* Mg1 Np1 O4 (No. 65), recoil-free γ-ray resonance absorption by neptunium-237: r²SCAN isomer shift against NpAl2 (Np) -57 mm/s
* Na2BaNpCl8 (P2/m), 237Np Mössbauer spectrum: r²SCAN isomer shift against NpAl2 (Np) -4 mm/s
* K2CrNpSe4 (P2/m), 237Np Mössbauer spectrum: r²SCAN+rVV10 isomer shift against NpAl2 (Np) 15 mm/s
* Br2 Np1 Se2 (No. 12), recoil-free γ-ray resonance absorption by neptunium-237: r²SCAN+rVV10 isomer shift against NpAl2 (Np) 10 mm/s
* Br4 Cl2 In2 Np1 (No. 12), recoil-free γ-ray resonance absorption by neptunium-237: r²SCAN isomer shift against NpAl2 (Np) -3 mm/s
* Ag3 F8 Np1 (No. 139), recoil-free γ-ray resonance absorption by neptunium-237: r²SCAN isomer shift against NpAl2 (Np) -14 mm/s
* Cl6 K1 Np1 Sc1 (No. 15), recoil-free γ-ray resonance absorption by neptunium-237: r²SCAN isomer shift against NpAl2 (Np) 35 mm/s
* Cs1 Np1 O4 (No. 123), recoil-free γ-ray resonance absorption by neptunium-237: r²SCAN isomer shift against NpAl2 (Np) -80 mm/s, quadrupole coupling (Np) 213.34 mm/s, field gradient Vzz (Np) 109 ×10²¹ V/m², field gradient's asymmetry (Np) 0.00
* H2 In1 Np1 O6 (No. 2), recoil-free γ-ray resonance absorption by neptunium-237: r²SCAN isomer shift against NpAl2 (Np) -79 mm/s, quadrupole coupling (Np) -119.36 mm/s, field gradient Vzz (Np) -61.0 ×10²¹ V/m², field gradient's asymmetry (Np) 0.37
* Li3 Np1 S4 (No. 13), recoil-free γ-ray resonance absorption by neptunium-237: r²SCAN isomer shift against NpAl2 (Np) -22 mm/s
* Np1 Rb5 S6 (No. 12), recoil-free γ-ray resonance absorption by neptunium-237: r²SCAN+rVV10 isomer shift against NpAl2 (Np) -48 mm/s
* K3 Np1 S6 Sc2 (No. 12), recoil-free γ-ray resonance absorption by neptunium-237: r²SCAN isomer shift against NpAl2 (Np) 21 mm/s
* Li4Y3NpSe8 (R-3m), 237Np Mössbauer spectrum: r²SCAN isomer shift against NpAl2 (Np) 22 mm/s
* Ca1 Np1 O6 Sc1 (No. 163), recoil-free γ-ray resonance absorption by neptunium-237: r²SCAN isomer shift against NpAl2 (Np) -82 mm/s, quadrupole coupling (Np) 65.37 mm/s, field gradient Vzz (Np) 33.4 ×10²¹ V/m², field gradient's asymmetry (Np) 0.00
* Np3 Rb3 S8 Zr1 (No. 166), recoil-free γ-ray resonance absorption by neptunium-237: r²SCAN+rVV10 isomer shift against NpAl2 (Np) 20 mm/s
* Cs2 Np2 O7 (No. 12), recoil-free γ-ray resonance absorption by neptunium-237: r²SCAN isomer shift against NpAl2 (Np) -52 mm/s
* Np1 Rb3 Sb2 Te6 (No. 12), recoil-free γ-ray resonance absorption by neptunium-237: r²SCAN+rVV10 isomer shift against NpAl2 (Np) 23 mm/s
* NpSe4Br6 (P-1), 237Np Mössbauer spectrum: r²SCAN+rVV10 isomer shift against NpAl2 (Np) -3 mm/s
* Cl6 Cs1 Li1 Np1 (No. 163), recoil-free γ-ray resonance absorption by neptunium-237: r²SCAN isomer shift against NpAl2 (Np) -5 mm/s
* La1 Np1 O6 Y1 (No. 163), recoil-free γ-ray resonance absorption by neptunium-237: r²SCAN isomer shift against NpAl2 (Np) -61 mm/s
* Li1 Mo2 Np1 O8 (No. 5), recoil-free γ-ray resonance absorption by neptunium-237: r²SCAN isomer shift against NpAl2 (Np) 27 mm/s
* Gd1 Np1 Ru2 (No. 123), recoil-free γ-ray resonance absorption by neptunium-237: r²SCAN isomer shift against NpAl2 (Np) -36 mm/s
* Mo2 Np1 O6 (No. 136), recoil-free γ-ray resonance absorption by neptunium-237: r²SCAN isomer shift against NpAl2 (Np) -21 mm/s
* K1 Np2 Te6 Tl3 (No. 12), recoil-free γ-ray resonance absorption by neptunium-237: r²SCAN+rVV10 isomer shift against NpAl2 (Np) 14 mm/s